Computed values

compound & space group & case & functional & energy relative to the unstrained cell [meV/atom] & mean in-plane stress, positive in tension [GPa] \\
\hline
GeSi7 & R3 & +1.6% biaxial strain in the (0001) plane & PBEsol & 5.404 & 2.856 \\